formula & symmetry & system & theory & remark & density of states within about 0.4 eV of the Fermi level [states/eV per atom] \\
\hline
Cr2B & I4/mcm & O substituting for B, 25% O & DFT-LDA & - & 0.948 \\
TiMo3S6Se2 & Pmm2 & neutral Mo vacancy (next to 6 S), 24-atom cell & DFT (r2SCAN) & doubtful: the cell, or its vacuum, may be too small for this result & 0.193 \\